r²SCAN+rVV10 predicts that YAcBr6 in P-6 has a magnetic moment per atom of 0.0 Bohr magnetons per atom. DFT-r2SCAN gives Ra<sub>4</sub>Hg intermetallic in #87 a magnetic moment per atom of 0.0 Bohr magnetons per atom. r²SCAN+rVV10 gives RbPdBi intermetallic in #198 a magnetic moment per atom of 0.0 Bohr magnetons per atom. r²SCAN+rVV10 predicts that As<sub>2</sub>BCs<sub>2</sub>Na in #71 has a magnetic moment per atom of 0.0 Bohr magnetons per atom. DFT-r2SCAN gives BaTiSi3O9 in P63 a magnetic moment per atom of 0.0 Bohr magnetons per atom. DFT-r2SCAN predicts that AsCsGa<sub>2</sub>S<sub>2</sub> in #115 has a magnetic moment per atom of 0.0 Bohr magnetons per atom. r²SCAN+rVV10 predicts that O<sub>3</sub>P<sub>2</sub>S<sub>2</sub> in #199 has a magnetic moment per atom of 0.0 Bohr magnetons per atom. r²SCAN+rVV10 predicts that BrCs<sub>2</sub>F<sub>4</sub>In in #123 has a magnetic moment per atom of 0.0 Bohr magnetons per atom. DFT-r2SCAN predicts that barium mercury telluride (Ba<sub>3</sub>Hg<sub>4</sub>Te) in #166 has a magnetic moment per atom of 0.0 Bohr magnetons per atom. DFT-r2SCAN predicts that magnesium zirconium nitride (MgZr<sub>3</sub>N<sub>4</sub>) in #221 has a magnetic moment per atom of 0.0 Bohr magnetons per atom. r²SCAN+rVV10 gives Br<sub>2</sub>Cl<sub>2</sub>IK in #11 a magnetic moment per atom of 0.0 Bohr magnetons per atom. DFT-r2SCAN predicts that AsBaGa<sub>2</sub>H<sub>2</sub> in #8 has a magnetic moment per atom of 0.0 Bohr magnetons per atom. DFT-r2SCAN predicts that Ag<sub>2</sub>In<sub>3</sub>Pb intermetallic in #42 has a magnetic moment per atom of 0.0 Bohr magnetons per atom. DFT-r2SCAN gives ordered K<sub>2.5</sub>Na<sub>2.5</sub>TlO<sub>4</sub> in #26 a magnetic moment per atom of 0.0 Bohr magnetons per atom. rev-vdW-DF2 gives ClF<sub>7</sub>Hf<sub>2</sub> in #6 a magnetic moment per atom of 0.0 Bohr magnetons per atom. DFT-r2SCAN predicts that beryllium zirconium fluoride (Be<sub>2</sub>ZrF<sub>8</sub>) in #82 has a magnetic moment per atom of 0.0 Bohr magnetons per atom.